First-principles data

Calculations on Sr2TiRuO6 (I4/m) with GGA-PBE yield an atomic volume of 12 Å³ per atom.
Calculations on CrSe2 (P-3m1) with r²SCAN yield a net magnetization of 0.8 μ_B/atom.